According to DFT-PBEsol, Hg₂O (dimercury oxide) (Pn3̄m) (remark: doubtful) has a density of states within about 0.2 eV of the Fermi level of 0.219 states/eV per atom.

According to AM05, K₂TlIn (F4̄3m) has a density of states within about 0.2 eV of the Fermi level of 0.206 states/eV per atom and a mean Fermi velocity of 6.042 10⁵ m/s.